DFT results

crystal  symmetry  case  theory  remark  result
InGaZnO<sub>4</sub> (IGZO)  P2/m, no. 10  (Va<sub>In</sub>–Sn<sub>In</sub>) defect complex, Ga and Zn ordered in rows, charge -1, spin 1/2, on the In site with 6 O at a mean 2.19 Å and the In site with 6 O at a mean 2.19 Å, about C1 symmetry, nucleus: Sn with 6 O at 1.98 to 2.19 Å, part of the defect, 5.31 Å from the atom with the most spin  DD-PBE0 on HSE06 geometries  the isotropic part lacks core polarization  isotropic ¹¹⁹Sn hyperfine coupling constant A<sub>iso</sub> 1.92 MHz; axial component b of the tin-119 hyperfine tensor (A∥ = A<sub>iso</sub> + 2b) -0.23 MHz
Cu2O  Pn-3m  P on O's site  r2SCAN with HSE06 band edges  spin-orbit coupling matters here, and is left out; the carriers probably lie mostly on the host's atoms; this method missed its lab check  (0/-) defect level above the top of the valence band 1.14 eV; (0/-) defect level below the bottom of the conduction band 0.90 eV
CH<sub>3</sub>CH(CH<sub>3</sub>)NH* → CH<sub>3</sub>CH(CH<sub>3</sub>)N* + H* on Al/Ni-terminated NiAl(110)  -  -  RPBE//rev-vdW-DF2  not checked against measurements  reaction energy E<sub>rxn</sub>, non-interacting separate adsorbates -0.05 eV
wurtzite CoO(0001) with 5.7 bridging OH per nm² (a model of cobalt's native oxide) versus methylated amorphous SiO2 (a model of SiOCH), with 2.8 Si-CH3 and 1.4 OH per nm²  -  initial uptake of bis(ethylcyclopentadienyl)ruthenium after the inhibitor butanethiol (100 Pa; a layer with a one-molecule gap in each cell wherever it stays), precursor pressure of 10 Pa  transition-state theory on optB88-vdW//r2SCAN+rVV10 (no better than guessing on published processes)  r2SCAN+rVV10 missed its lab check on sticking probabilities; first steps on ideal surfaces, not a film's selectivity; one patch of a glass that a learned potential made; the limits are for a further step that takes 1 s or no time; the slab may have a lower form; this approach missed its lab check on selectivity; this method nearly closes the oxide's gap; uptake on SiOCH may be too high; uptake on oxidised Co may be too low  lower bound on log₁₀(r_Co,ox/r_SiOCH) for oxidized Co at 150 °C -20.3; upper limit of log10 of the uptake rate on oxidised Co over that on SiOCH at 150 °C -16.6
beta-silicon nitride  -  Zn<sub>Si</sub>, charge state -2, free-carrier scattering neglected, defect concentration 1 × 10²⁰ cm⁻³, T = 300 K, RTA  r2SCAN + T-matrix and Boltzmann transport  this method missed its lab check on dopants that give free carriers; the defect's scattering is probably a little low; may not be converged in the phonon mesh; this method makes the pure crystal's conductivity far too high  vibrational frequency below which modes carry 50% of the phonon heat flux 2.6 THz; phonon mean free path ℓ at which the normalised accumulated κ is 50% 560 nm
GaAs:C (F-43m, N_C = 3.4×10²⁰ cm⁻³, 1.56% of Ga sites)  -  periodic dopants in the neutral charge state, lattice vectors of the r2SCAN-relaxed undoped host, spin-orbit effects omitted  TASK on r2SCAN geometries  not checked against measurements  calculated average position of the impurity-derived gap band with respect to the valence band top 1.21 eV; calculated energy of the in-gap impurity band bottom with respect to the valence band edge 0.71 eV; calculated top of the impurity band in the band gap, measured from the valence band maximum 1.34 eV; filling fraction of the dopant-induced band in the gap 51 %; percentage carbon character of the dopant-induced band in the gap 19 %; proportion of the impurity-induced gap states on the carbon atom's nearest neighbours 32 %
CH<sub>3</sub>CNCH<sub>3</sub>* → CH<sub>3</sub>CNCH<sub>2</sub>* + H* on Ni/Si-terminated NiSi(111)  -  -  harmonic transition-state theory on r2SCAN+rVV10//rev-vdW-DF2  the same calculation in rev-vdW-DF2 missed its lab check on barriers; the surface itself rearranges  log₁₀ of the forward rate constant k<sub>f</sub> (s⁻¹) at 200 °C 0.0; log₁₀ of the forward rate constant k<sub>f</sub> (s⁻¹) at 300 °C 2.0; log₁₀ of the forward rate constant k<sub>f</sub> (s⁻¹) at 400 °C 3.5; 300 °C reverse rate constant per site at unit coverages, log10(k/s⁻¹) 1.8
MoOCl<sub>4</sub>/MoSi<sub>2</sub>(110) (tetragonal phase, Mo/Si-terminated)  -  -  rev-vdW-DF2  this method missed its lab check on binding energies  harmonic-oscillator adsorption free energy at 10 Pa, 200 °C -3.56 eV; harmonic-oscillator adsorption free energy at 10 Pa, 300 °C -3.28 eV; harmonic-oscillator adsorption free energy at 10 Pa, 400 °C -3.01 eV
NO_ads → N_ads + O_ads on IrAl(110), Al/Ir-terminated  -  -  RPBE//rev-vdW-DF2  -  activation barrier relative to the adsorbed reactant 0.94 eV
adsorbed SiH<sub>3</sub> on a fluorinated α-Al<sub>2</sub>O<sub>3</sub> (0001) surface carrying 15.3 bridging F atoms per nm²  -  intact molecule, surface coverage 0.73 nm^-2  ωB97M-V//r2SCAN+rVV10  not checked against measurements  energy of adsorption, negative when adsorption is favorable -0.17 eV
antipolar o-ZrO<sub>2</sub> (Pbca) with 12.5% of cation sites occupied by Ga and 12.5% by Nb  -  zero external stress, random alloy modelled by one Zr<sub>24</sub>Ga<sub>4</sub>Nb<sub>4</sub>O<sub>64</sub> SQS  GGA-PBEsol  not checked against measurements  total energy difference with respect to the monoclinic polymorph 68.3 meV per formula unit
amorphous SiO<sub>2</sub> surface with an OH density of 4.1 nm⁻²  -  reaction [C7H17NO2Si]H* + Ru(EtCp)2 → [C7H17NO2Si]Ru(EtCp)* + EtCpH (Ru(EtCp)2 = bis(ethylcyclopentadienyl)ruthenium) at a full inhibitor layer of (3-aminopropyl)triethoxysilane (bound by APTES + H* → SiC7H18NO2* + C2H6O; 1.4 per nm²), less one molecule per cell,, 1.45 nm² surface unit cell, gas-phase pressure of 10 Pa  transition-state theory on r2SCAN+rVV10  not checked against measurements; an unconfirmed saddle; one patch of a glass that a learned potential made; other bonds change too; the product can fall back, so it assumes a further step that takes 1 s; the separated products may be too high; the slab has a lower form; with estimated vibrations  log10 of the net rate per site in s⁻¹ at 150 °C, ignoring competing reactions -25.6; log10 of the net rate per site in s⁻¹ at 250 °C, ignoring competing reactions -22.3; log10 of the net rate per site in s⁻¹ at 350 °C, ignoring competing reactions -19.9
gaseous As(O)H  -  name: hydridooxoarsenic  ωB97M-V without VV10//ωB97X-D3(BJ)  -  dipole moment 3.06 D
bare Mo(110)  -  inhibitor layer of pivalic acid (bound by tBuCOOH → C5H9O* + O* + ½ H2), 1.54 nm² cell  rev-vdW-DF2//r2SCAN+rVV10  r2SCAN+rVV10 missed its lab check on layers' densities and losses; the first product reacted further  saturation uptake per unit area, until sites run out or further molecules gain over 2.0 eV less than the first 2.6 molecules per nm²
hexagonal ReB2  P63/mmc  (11-20) top surface, current along [1-100], single crystal with fully diffuse surfaces  r2SCAN + a Boltzmann size-effect model  not checked against measurements; its bulk resistivity comes from a calculation that missed its lab check  electrical resistivity at T = 295 K for a square cross-section interconnect line with 5 nm width 37.6 uOhm cm; electrical resistivity at T = 295 K for a square cross-section interconnect line with 10 nm width 26.0 uOhm cm; electrical resistivity at T = 295 K for a square cross-section interconnect line with 20 nm width 19.5 uOhm cm
bare cubic TaN(100), distorted  -  Si atom (in SiH2; bonded to 2 H, and to N and 2 Ta of the surface) of reacted trisilylamine (split into SiH2 (on N and Ta), 3 × H (on Ta) and H4NSi2 (on N and Ta)), coverage 0.65 per nm²  r2SCAN ΔSCF on r2SCAN+rVV10 geometries  not checked against measurements; the thin slab distorts; the surface is metastable, as it has a lower form; the slab is probably too thin, so it may be 0.4 eV off; other products may be lower  Si 2p3/2 binding energy shift relative to Si bonded to 3 H and N in gas-phase SiH<sub>3</sub>(NSi<sub>2</sub>H<sub>6</sub>), with the work function of the adsorbate-free surface added -3.56 eV; initial-state part of the Si 2p3/2 shift (relative to Si bonded to 3 H and N in gaseous SiH3(NSi2H6), after adding the adsorbate-free surface's work function) -0.40 eV; final-state (screening) part of the Si 2p3/2 shift (relative to Si bonded to 3 H and N in gaseous SiH3(NSi2H6), after adding the adsorbate-free surface's work function) -3.16 eV
reactant complex for HfCl<sub>4</sub> + B(OH)(OSiH<sub>3</sub>)<sub>2</sub> → Hf(OB(OSiH<sub>3</sub>)<sub>2</sub>)Cl<sub>3</sub> + HCl in the gas phase  -  singlet; second reactant: a molecular model of boron's hydroxyl; surface modeled: silica  ωB97X-D3(BJ)  -  Hf-Cl internuclear distance for the bond broken in going from reactants to products 2.36 angstrom; MBO(Hf–Cl) for the bond broken during the reaction 1.03; H-O internuclear distance for the bond broken in going from reactants to products 0.97 angstrom; MBO(H–O) for the bond broken during the reaction 0.86; Hf–O separation for the bond created by the reaction 2.32 angstrom; Mayer bond order of the Hf–O bond formed in the reaction 0.30
reactant complex of the gas-phase ligand exchange Cu(hfac)(vtms) + AlH3 → CuH(vtms) + AlH2(hfac)  -  singlet; hfac: hexafluoroacetylacetonate, vtms: vinyltrimethylsilane, SiC5H12  ωB97X-D3(BJ)  -  S − S(separated reactants) at 298 K and 1 bar -155.6 J/(mol K); r(Cu–Al) for the extra bond linking the two reactants 2.92 angstrom; Mayer bond order (MBO) of the additional Cu–Al bond linking the reactants 0.20; r(C–Al) for the extra bond linking the two reactants 2.18 angstrom; Mayer bond order (MBO) of the additional C–Al bond linking the reactants 0.49; total Hirshfeld charge of the reactant 1 fragment 0.21 e
gas-phase dissociation Ti(iPr)Cl3 → TiCl3 + iPr  -  -  ωB97M-V//ωB97X-D3(BJ)  not checked against measurements  dissociation energy at 0 K 1.88 eV
Ru (0001), bare  -  tricarbonyl(trimethylenemethane)ruthenium adsorbed on a full inhibitor layer of 3-hexyne (bound by hexyne → C6H9* + ½ H2; 3.2 per nm²), less one molecule per cell,, 1.57 nm² surface unit cell, gas-phase pressure of 10 Pa  transition-state theory on r2SCAN+rVV10  not checked against measurements; with estimated vibrations  log₁₀ of the equilibrium fractional surface coverage of the undissociated molecule at 250 °C, reactions excluded -9.2
one added water molecule (whole or as two hydroxyls) in amorphous In-Ga-Zn oxide (In:Ga:Zn = 1:3:2)  -  at a site beside a void where it rests at charge 0 as two hydroxyls, with O bonded to Zn at 2.09 Å, In at 2.27 Å, In at 2.31 Å, and O bonded to Ga at 2.00 Å, Ga at 2.05 Å  HISS  a learned potential made the glass; not checked against measurements, and a related check on crystals missed; one site in one model  relative energy of the two-OH form (intact molecule taken as zero) 0.09 eV
gas-phase reaction VF4 + NH3 → VF3(NH2) + HF  -  -  CCSD(T)//PBE0-D3(BJ)  not checked against measurements  enthalpy of reaction at 298 K 30.2 kJ/mol
TiSi (titanium monosilicide)  Pnma, no. 62  Va<sub>Si</sub><sup>0</sup>, Si chemical potential set to that of the pure element  r2SCAN+rVV10 on rescaled r2SCAN geometries  not checked against measurements  formation enthalpy 2.94 eV
Cr-doped m-ZrO<sub>2</sub> (P21/c), 12.5 cat% Cr, with 3.12% compensating O vacancies  -  zero external stress, random alloy modelled by one Zr<sub>28</sub>Cr<sub>4</sub>O<sub>62</sub> SQS  LDA  -  direction-averaged clamped-strain static permittivity 19.0; smallest eigenvalue of the static ε<sub>r</sub> tensor at zero strain change 16.1; intermediate principal static dielectric constant at constant strain 19.5; highest principal component of the static clamped-strain permittivity 21.6
monoclinic HfO2  P21/c  P on O's site, on the O site with 3 Hf neighbours at a mean 2.08 Å, net spin 1 μB at charge +6 and 0 μB at charge +5, in a metastable form at charge +5  HISS  it has rearranged away from the named sites; one charge is never the lowest (negative U); an unsure charge correction; the host also self-traps holes; such values missed their lab check  vertical photoionization energy for hole emission from charge state +6 4.34 eV
Br2 adsorbed on Ir(111), with a quarter layer of O in fcc hollows (2×2)  -  coverage 0.98 per nm², intact  rev-vdW-DF2  at best metastable, as a reacted form is lower in r2SCAN+rVV10  minimum Br-Ir distance between adsorbate Br and surface Ir 2.47 angstrom
indium gallium oxide (amorphous, 1 In per 1 Ga)  -  O atom (bonded to 1 In and 2 Ga at 1.85 to 2.11 Å), defect-free quenched configuration #2  HSE06 on r2SCAN geometries  such values missed their lab check; a learned potential made the glass  C_Q(¹⁷O) 5.11 MHz
sinoite (disilicon dinitride oxide)  -  C<sub>N</sub>, charge 0, C1 symmetry, atom: the defect's C, with 3 Si as neighbours  PBEsol at r2SCAN's lattice  -  highest single-atom vibrational wavenumber with all other atoms frozen 911 cm-1
hydrolysis of the Si–N linkage of the Si(OH)<sub>2</sub>-NH moiety in a ring-shaped silicon nitride model cluster, Si(OH)<sub>2</sub>NH(SiH<sub>2</sub>NH), in water with H<sub>3</sub>O⁺ acting as the acid  -  1 M etchant, 3 more waters treated explicitly, associative channel  PBE0-D3(BJ)/SMD//B3LYP-D4  this method missed its lab check; ωB97M-V's Si-N barriers are far below those from measured etch rates  Gibbs energy of activation at 25 °C taken as the largest increase from the reactants or any preceding minimum 13.7 kJ/mol; log10 of the reaction rate per bond in 1/s from the Eyring equation at 25 °C with 1 M etchant 10.4
bare TiN(100)  -  reaction [CHO2]* + Ru(tmm)(CO)3 → [CHO2]Ru(tmm)(CO)2* + CO (Ru(tmm)(CO)3 = tricarbonyl(trimethylenemethane)ruthenium) at a full inhibitor layer of HCOOH (bound by HCOOH → CHO2* + ½ H2; 5.6 per nm²), less one molecule per cell,, 1.78 nm² cell, gas at 10 Pa  transition-state theory on r2SCAN+rVV10  not checked against measurements; with estimated vibrations  Arrhenius activation energy of the surface reaction starting from the adsorbed state at 250 °C 2.01 eV; log10(A / s⁻¹) for the reaction from the adsorbed state at 250 °C 13.1; log10[k(250 °C)/s⁻¹] for the adsorbed precursor state reacting -6.3; decadic logarithm of the reverse reaction rate constant, k in s⁻¹, at 250 °C 9.2; Arrhenius activation energy for desorption of the gaseous product at 250 °C 0.58 eV; log10(A<sub>des</sub> / s⁻¹) for the gaseous product at 250 °C 15.8
indium zinc oxide (amorphous, 1 In per 1 Zn)  -  O atom (bonded to 1 In and 3 Zn; 3.56 Å from the defect) at interstitial H (charge -1; as H on metal; nearest metals Zn at 1.6 Å, In at 1.9 Å, Zn at 2.4 Å, Zn at 2.7 Å and In at 2.8 Å)  r²SCAN  not checked against measurements; a learned potential made the glass; usually not the lowest form at this charge; without the cell's charged background, about 0.2 eV higher per unit of positive charge; with the core hole its sign may differ  initial-state O 1s core-level binding energy shift relative to the O average in the defect-free film 0.15 eV; defect-induced initial-state shift in the O 1s binding energy of the same atom 0.29 eV
gas-phase dissociative electron attachment e⁻ + C6F5 → C6F4 (SMILES Fc1c#cc(F)c(F)c1F) + F⁻  -  parent molecule: pentafluorophenyl radical  B2GP-PLYP-D3(BJ)//ωB97X-D3(BJ)  not checked against measurements  thermochemical threshold at 0 K 0.36 eV